Simulation summary

| compound | space group | system | functional | remark | result | lab value |
|---|---|---|---|---|---|---|
| hexagonal YPt₂Si | P6₃/mmc | - | PET-OMat-S (machine-learned potential) | without LO-TO splitting | ω_max(Γ) 269 cm-1 | - |
| hexagonal Ba₃B₂Cr₃O₁₂ | P6̄2m | - | r2SCAN | - | calculated E_CBM − E_VBM over the mesh k-points only (may exceed the true E_g, taken as 0 if below 0.1 eV) 0.00 eV | - |
| Fe6GaAl5 | Cmmm | spins alternating (001) planes | PBEsol | - | density of states N(E) averaged over approximately E_F ± 0.4 eV 1.219 states/eV per atom; maximum local spin moment 0.712 μB; ΔE relative to the FM-initialized calculation 20.34 meV per Fe atom | - |
| Ba2Au4Zn3Ga | P-4m2 | +1.5% biaxial strain in the (001) plane | r2SCAN | - | unit-cell parameter a 4.813 angstrom; c-axis length 9.912 angstrom; D_calc 9.606 g/cm3; mean nearest-neighbor separation 2.807 angstrom; shortest Ba–neighbor distance in the first coordination shell 3.415 angstrom; distance from Ba to its farthest first-shell neighbor 3.678 angstrom | - |
| rhombohedral MnBi₂FeO₆ | R3̄ | - | vdW-DF-C09 | - | calculated VBM–CBM gap 0.00 eV | - |
| monoclinic MgSiO₃ | P2₁/c | +3% (100) biaxial strain, out-of-plane dimension fixed | LDA | - | calculated VBM–CBM gap 4.63 eV | unstrained MgSiO3 (enstatite, Pbca): band gap = 8.8 eV (300 K, normal-incidence specular reflectance) |
| tetragonal Mn₇InN₂ | P4/mmm | - | PBEsol | doubtful | density of states N(E) averaged over approximately E_F ± 0.2 eV 0.921 states/eV per atom; spin polarization near the Fermi level -33.20 %; maximum local spin moment 2.330 μB | - |
| TiSeS | P-4m2 | - | GFN1-xTB (tight binding) | - | density of states N(E) averaged over approximately E_F ± 0.4 eV 1.621 states/eV per atom | - |
| trigonal MgPd₃Cu₂ | P3̄m1 | +4.5% isotropic strain within the (101̄0) plane | r2SCAN | - | c-axis length 5.485 angstrom; D_calc 8.948 g/cm3; mean nearest-neighbor separation 2.581 angstrom; shortest Cu–neighbor distance in the first coordination shell 2.570 angstrom; distance from Cu to its farthest first-shell neighbor 2.815 angstrom; ε_⊥ (normal to the (101̄0) plane) -3.799 % | - |
| CuRh5Al9 | R3 | at 9 GPa | PBEsol | - | density of states N(E) averaged over approximately E_F ± 0.4 eV 0.414 states/eV per atom | - |
| Hf3Si | Cmcm | - | PBEsol | - | mean atomic volume 18.7 Å3/atom | - |
| CoPtAgCu | Pmm2 | on the lattice of CoNiAgCu | r2SCAN | - | ν_VRH 0.382; polycrystalline longitudinal elastic wave velocity v_l 5.191 km s⁻¹; aggregate shear-wave velocity V_S 2.265 km s⁻¹; θ_D from elastic constants 326.6 K | - |
| hexagonal YScCSe | P6₃mc | - | r2SCAN | - | C44 78.83 GPa; ν_VRH 0.225; polycrystalline longitudinal elastic wave velocity v_l 6.465 km s⁻¹; aggregate shear-wave velocity V_S 3.853 km s⁻¹; θ_D from elastic constants 481.5 K | - |
| orthorhombic C₃S₂ | Cmce | applied [100]–[010] shear of +3% | HSE06+D3 | - | mean nearest-neighbor separation 1.380 angstrom; shortest S–neighbor distance in the first coordination shell 1.542 angstrom; distance from S to its farthest first-shell neighbor 1.542 angstrom | - |
| monoclinic Zr₂Ta₂NbFe | C2/m | - | PET-OMat-S (machine-learned potential) | - | heat of formation -0.09 eV per atom | - |
| tetragonal Y₃PdCd₂ | P4/mmm | - | MS2 | - | density of states N(E) averaged over approximately E_F ± 0.2 eV 0.737 states/eV per atom | - |
| tetragonal Ti₄MoRh₃ | P4/mmm | - | LDA | doubtful: it includes the strain energy of another functional's geometry | heat of formation -0.63 eV per atom | - |
| MgTiAg4 | Cmmm | +1.5% uniaxial strain along [100] | HSE06 | - | calculated VBM–CBM gap 0.00 eV | - |
| tetragonal Pb₂KCuS₂F₂ | P4̄m2 | - | PBEsol | - | mean atomic volume 19.5 Å3/atom | - |
| trigonal NbPt₂SSe₅ | P3m1 | at a pressure of 3 GPa | rev-vdW-DF2 | - | mean atomic volume 19.9 Å3/atom | - |
| tetragonal Pt₅Sn₂ | P4/mmm | -1% axial strain in the [110] direction | PET-OMat-S (machine-learned potential) | - | mean atomic volume 18.0 Å3/atom | - |
| tetragonal Ag₂NiGeSe₄ | I4̄ | opposite spins on successive (110) layers | HSE06 | doubtful | total energy relative to the FM-initialised calculation -2.55 meV per Ni atom | - |
| orthorhombic NiPdSn₈ | C222 | - | SevenNet-0 (machine-learned potential) | - | heat of formation -0.21 eV per atom | - |
| orthorhombic ordered Zr₁.₅Ti₀.₅VGe₂ | Amm2 | - | PBEsol | - | heat of formation -0.69 eV per atom | - |
| trigonal Ba₃SSe₂ | P3̄m1 | +1% isotropic strain within the (112̄0) plane | PBEsol | - | energy relative to the unstrained structure 1.499 meV atom⁻¹; average in-plane stress (tensile positive) 0.765 GPa | - |
| TiCo | Pm-3m | -2% biaxial strain in the (110) plane | LDA | - | density of states N(E) averaged over approximately E_F ± 0.2 eV 1.329 states/eV per atom; average electron speed at the Fermi level 3.280 10⁵ m/s; maximum local spin moment 0.000 μB | - |
| rhombohedral CsIrF₆ | R3̄m | +1.5% axial strain in the [0001] direction | HSEsol | - | magnetic moment 0.25 μB/atom | - |
| Al5B2P2As5 | R3m | - | PBEsol | doubtful: the gap is so narrow that the bands may be inverted | orientationally averaged effective hole mass (harmonic average) 0.287 mₑ | - |
| MoIr2Co | Cmcm | +0.75% biaxial strain in the (001) plane | PET-OMAD-S (machine-learned potential) | - | mean atomic volume 13.4 Å3/atom | - |
| cubic NbMo | Pm3̄m | -3% axial strain in the [110] direction | r2SCAN | - | wavenumber of the lowest-lying optical phonon at the Brillouin zone centre (negative if imaginary) 253.0 cm-1 | - |
| tetragonal MgY₃Sn₂ | P4/mmm | - | PBEsol | - | density of states N(E) averaged over approximately E_F ± 0.2 eV 0.679 states/eV per atom | - |
| orthorhombic Li₅PS₄Cl₂ | Amm2 | - | HSE06 | - | calculated VBM–CBM gap 3.84 eV | - |